When AgBi$_2$F$_8$ [C2/m, monoclinic] is calculated with r2SCAN meta-GGA, the net magnetic moment μ is 0.00 Bohr magnetons per atom. When TiCoNi$_2$ [Amm2, orthorhombic] is calculated with r2SCAN meta-GGA, the net magnetic moment μ is 0.23 Bohr magnetons per atom.